First-principles data

## triclinic C₅H₇ON₃S·3H₂O (P1̄, no. 2), Al_{C}
r2SCAN+rVV10, against HSE06's band edges results
donor depth below Ec: 3.65 eV
EA − EV: 2.05 eV
deepest defect energy level (above the VBM or below the CBM, whichever is closer): 2.05 eV
defect PL peak position: 1.46 eV
classical barrier for nonradiative carrier capture: 0.76 eV

## LaMo6S8 (R-3)
r2SCAN meta-GGA results
theoretical density: 5.71 g/cm^3
decomposition energy (negative if stable): -62 meV atom⁻¹
cohesive energy per atom: 5.21 eV atom⁻¹
total DOS at the Fermi energy: 0.46 per eV per atom

## orthorhombic Ga₂VO₄ (Imma, no. 74)
r2SCANh results
maximum local magnetic moment: 2.15 μ_B
magnetisation μ0M: 0.00 T

## Bi2FeGaO6 (P1)
r2SCAN+U results
theoretical density: 7.95 g/cm^3
decomposition energy (negative if stable): 20 meV atom⁻¹

## (010) monoclinic FeNiSb₄ surface (P2/m, no. 10)
r2SCAN meta-GGA results
work function: 4.5 eV

## tetragonal Hf₂Pt₃ (I4/mmm, no. 139)
r2SCAN meta-GGA results
average volume per atom: 18 Å^3/atom

## triclinic Ca₃Al₃N₅ (P1̄, no. 2)
r2SCAN+rVV10 results
theoretical density: 3.13 g/cm^3
decomposition energy (negative if stable): -5 meV atom⁻¹
cohesive energy per atom: 5.26 eV atom⁻¹

## olivine-type Mg₂SiS₄
r2SCAN, averaged at 300 K, over all directions results
average hole effective mass: 1.11 mₑ

## FeRu (Pm-3m), (112) surface
r2SCAN meta-GGA results
work function: 4.3 eV

## Sn5W8O22 (P63/m), Ru on W's site
the study of a defect (r2SCAN, along one configuration coordinate) results
full width at half height of the defect luminescence band at room temperature: 0.40 eV
defect Huang-Rhys factor S: 7.6

## monoclinic SrCa₃Ni₄(SO₄)₈ (C2, no. 5)
GGA-PBEsol results
computed Eg: 1.4 eV

## Zr5Si3N (P63/mcm), (11-22) surface
BEEF-vdW, on RPBE's structures results
BEEF-vdW oxygen adsorption energy E_ads: -2.82 eV

## monoclinic Tm₂CuGe₂O₈ (Cm, no. 8)
HSE06 hybrid DFT results
ΔEf: -2.4 eV atom⁻¹

## monoclinic Ho₅Rh₂O₁₂ (C2/m, no. 12)
HSE06 hybrid DFT results
remark: 4f levels left out
computed direct gap Eg^dir: 0.85 eV

## YCu2Te3 (C2/m)
r2SCAN+rVV10 results
remark: another defect is cheaper
formation energy of the most stable exchange antisite pair: 1.11 eV

## LaIn4 (Imma)
r2SCAN meta-GGA results
theoretical density: 7.43 g/cm^3
decomposition energy (negative if stable): 1 meV atom⁻¹
cohesive energy per atom: 3.18 eV atom⁻¹
total DOS at the Fermi energy: 0.42 per eV per atom